When Rh(100) with one Rh atom 1.8 Å below the surface replaced by Ge is calculated with r2SCAN+rVV10 on rescaled rev-vdW-DF2 geometries (remark: the same calculation in rev-vdW-DF2 missed its lab check on pure metals), the substitution energy (Ge taken from solid Ge, Rh returned to solid Rh) is -0.90 eV and the segregation energy (from the like site 3.7 Å deep, negative if this site is favored) is -0.22 eV.
When In in place of one Rh atom 0.8 Å below the Si-terminated MnP-type RhSi(011) surface (axes b < a < c, In relaxes off the site) is calculated with r2SCAN+rVV10 on rescaled rev-vdW-DF2 geometries (remark: the same calculation in rev-vdW-DF2 missed its lab check on pure metals), the substitution energy (In taken from gaseous InH3 minus 3/2 H2, Rh returned to solid Rh) is -0.45 eV.
We ran RPBE on rescaled rev-vdW-DF2 geometries on one germanium atom incorporated on the tungsten sublattice of tetragonal WSi₂ at 1.2 Å below the silicon-terminated (112) face (Ge relaxes off the site) (remark: the same calculation in rev-vdW-DF2 missed its lab check on pure metals; a host atom moved far off its site; metastable, as the impurity lies lower away from the site) and found that its substitution energy (Ge taken from solid Ge, W returned to solid W) is 2.58 eV and its segregation energy (from the like site 5.1 Å deep, negative if this site is favored) is -1.36 eV.
We ran rev-vdW-DF2 on the Al₃Sc(111) slab with one N atom substituted at the Sc site 2.6 Å below its Al/Sc-terminated surface (N relaxes off the site) (remark: this method missed its lab check on pure metals) and found that its substitution energy (N taken from gaseous NH3 minus 3/2 H2, Sc returned to solid Sc) is 2.01 eV and its segregation energy (from the like site 4.9 Å deep, negative if this site is favored) is -0.22 eV.
When S in place of one Ir atom 0.7 Å below the stepped Ir(211) surface (S relaxes off the site) is calculated with r2SCAN+rVV10 on rescaled rev-vdW-DF2 geometries (remark: the same calculation in rev-vdW-DF2 missed its lab check on pure metals; metastable, as the impurity lies lower away from the site), the substitution energy (S taken from gaseous H2S minus H2, Ir returned to solid Ir) is -0.32 eV and the segregation energy (from the like site 4.6 Å deep, negative if this site is favored) is -3.03 eV.
When Ag in place of one Pd atom 2.3 Å below the Pd(111) surface is calculated with rev-vdW-DF2 (remark: this method missed its lab check on pure metals), the substitution energy (Ag taken from solid Ag, Pd returned to solid Pd) is -0.08 eV and the segregation energy (from the like site 4.5 Å deep, negative if this site is favored) is -0.06 eV.
We ran rev-vdW-DF2 on one Mo atom filling a single Al vacancy in the top atomic layer of the Al-terminated (100) facet of RuAl (remark: this method missed its lab check on pure metals; magnetic, but relaxed without spin) and found that its substitution energy (Mo taken from solid Mo, Al returned to solid Al) is 2.17 eV and its segregation energy (from the like site 5.8 Å deep, negative if this site is favored) is 1.56 eV.
We ran rev-vdW-DF2 on one ruthenium atom incorporated on the molybdenum sublattice of tetragonal MoSi₂ at 3.1 Å below the silicon-terminated (112) face (remark: this method missed its lab check on pure metals) and found that its substitution energy (Ru taken from solid Ru, Mo returned to solid Mo) is -0.07 eV and its segregation energy (from the like site 5.0 Å deep, negative if this site is favored) is -0.14 eV.
We ran r2SCAN+rVV10 on rescaled rev-vdW-DF2 geometries on Ta(110) with one Ta atom 2.2 Å below the surface replaced by Mn (remark: the same calculation in rev-vdW-DF2 missed its lab check on pure metals; a lower magnetic state may have been missed) and found that its substitution energy (Mn taken from a free Mn atom, Ta returned to solid Ta) is -3.04 eV.
We ran RPBE on rescaled rev-vdW-DF2 geometries on Cl in place of one Si atom 5.1 Å below the Si-terminated C49-TiSi2(021) surface (axes a < c < b) (remark: the same calculation in rev-vdW-DF2 missed its lab check on pure metals; the real surface would probably be partly covered by its own adatoms) and found that its substitution energy (Cl taken from gaseous HCl minus ½ H2, Si returned to solid Si) is 3.19 eV.
When Ni in place of one Co atom 3.8 Å below the Si-terminated CoSi2(111) surface is calculated with r2SCAN+rVV10 on rescaled rev-vdW-DF2 geometries (remark: the same calculation in rev-vdW-DF2 missed its lab check on pure metals; the thin clean slab is slightly more stable with its upper planes slid), the substitution energy (Ni taken from ferromagnetic solid Ni, Co returned to ferromagnetic solid Co) is -0.21 eV.
When substitutional Al at the Pt site 1.0 Å below the Si-terminated PtSi(011) surface (axes b < a < c, Al relaxes off the site) is calculated with BEEF-vdW on rescaled rev-vdW-DF2 geometries (remark: the same calculation in rev-vdW-DF2 missed its lab check on pure metals), the substitution energy (Al taken from solid Al, Pt returned to solid Pt) is 1.34 eV and the segregation energy (from the like site 4.0 Å deep, negative if this site is favored) is -0.41 eV.
We ran rev-vdW-DF2 on a single I-for-Ni substitution 4.0 Å under the mixed Ni–Si termination of NiSi(111) (axes b < a < c) (remark: this method missed its lab check on pure metals; metastable, as a structure with a displaced host atom lies over 1 eV lower) and found that its substitution energy (I taken from gaseous HI minus ½ H2, Ni returned to ferromagnetic solid Ni) is 5.82 eV.
When an Ta atom occupying an Ti site in amorphous Ti₄₂C₁₇N₄₁ (mean over sites) is calculated with r²SCAN (remark: not checked against measurements; a learned potential made the glass), the substitution energy (against bulk Ta and bulk Ti) is 0.91 eV.
When substitutional Ga on one Si site 1.9 Å below the Si-terminated TaSi₂(10-12) surface is calculated with RPBE on rescaled rev-vdW-DF2 geometries (remark: the same calculation in rev-vdW-DF2 missed its lab check on pure metals), the substitution energy (Ga taken from gaseous GaH3 minus 3/2 H2, Si returned to solid Si) is -0.35 eV and the segregation energy (from the like site 4.2 Å deep, negative if this site is favored) is 0.24 eV.
We ran rev-vdW-DF2 on titanium substituted for one ruthenium atom 0.2 Å beneath the CsCl-type RuSi(110) surface terminated by both ruthenium and silicon (remark: this method missed its lab check on pure metals) and found that its substitution energy (Ti taken from solid Ti, Ru returned to solid Ru) is -0.16 eV and its segregation energy (from the like site 4.2 Å deep, negative if this site is favored) is -1.06 eV.
We ran RPBE on rescaled rev-vdW-DF2 geometries on a single N-for-Co substitution 4.3 Å under the mixed Co–Si termination of CoSi(100) (N relaxes off the site) (remark: the same calculation in rev-vdW-DF2 missed its lab check on pure metals; the clean slab may be magnetic) and found that its substitution energy (N taken from gaseous NH3 minus 3/2 H2, Co returned to ferromagnetic solid Co) is 4.34 eV.
When As replacing one Si atom at a depth of 3.1 Å in Ni-terminated δ-Ni₂Si(100) (axes b < a < c) is calculated with r2SCAN+rVV10 on rescaled rev-vdW-DF2 geometries (remark: the same calculation in rev-vdW-DF2 missed its lab check on pure metals; the clean slab may be magnetic; run without spin, though it may be magnetic), the substitution energy (As taken from gaseous AsH3 minus 3/2 H2, Si returned to solid Si) is 0.42 eV.
We ran rev-vdW-DF2 on a substitutional Sc atom in the top layer of Mo(110) (remark: this method missed its lab check on pure metals) and found that its substitution energy (Sc taken from solid Sc, Mo returned to solid Mo) is -1.21 eV and its segregation energy (from the like site 4.4 Å deep, negative if this site is favored) is -0.97 eV.
When an Si atom occupying an Ta site in amorphous Ta₅₀C₂₅N₂₅ (mean over sites) is calculated with PBEsol on r2SCAN geometries (remark: not checked against measurements; a learned potential made the glass), the substitution energy (against bulk Si and bulk Ta) is 2.04 eV.
We ran BEEF-vdW on rescaled rev-vdW-DF2 geometries on the NiAl(110) slab with one In atom substituted at the Ni site 0.2 Å below its Al/Ni-terminated surface (In relaxes off the site) (remark: the same calculation in rev-vdW-DF2 missed its lab check on pure metals) and found that its substitution energy (In taken from gaseous InH3 minus 3/2 H2, Ni returned to ferromagnetic solid Ni) is -1.63 eV and its segregation energy (from the like site 4.2 Å deep, negative if this site is favored) is -2.94 eV.
When the TiSi(210) slab with one O atom substituted at the Ti site 0.4 Å below its Si/Ti-terminated surface (axes b < c < a, O relaxes off the site) is calculated with RPBE on rescaled rev-vdW-DF2 geometries (remark: the same calculation in rev-vdW-DF2 missed its lab check on pure metals; metastable, as the impurity lies over 1 eV lower away from the site), the substitution energy (O taken from gaseous H2O minus H2, Ti returned to solid Ti) is 2.05 eV and the segregation energy (from the like site 5.1 Å deep, negative if this site is favored) is -1.62 eV.
We ran RPBE on rescaled rev-vdW-DF2 geometries on substitutional B on one Sc site 2.6 Å below the Sc-terminated ScSi(010) surface (axes c < a < b, B relaxes off the site) (remark: the same calculation in rev-vdW-DF2 missed its lab check on pure metals; metastable, as a structure with a displaced host atom lies over 1 eV lower) and found that its substitution energy (B taken from gaseous BH3 minus 3/2 H2, Sc returned to solid Sc) is 3.32 eV.
We ran rev-vdW-DF2 on Sb in place of one Si atom 3.2 Å below the Si-terminated Mo3Si(110) surface (remark: this method missed its lab check on pure metals) and found that its substitution energy (Sb taken from gaseous SbH3 minus 3/2 H2, Si returned to solid Si) is 0.38 eV.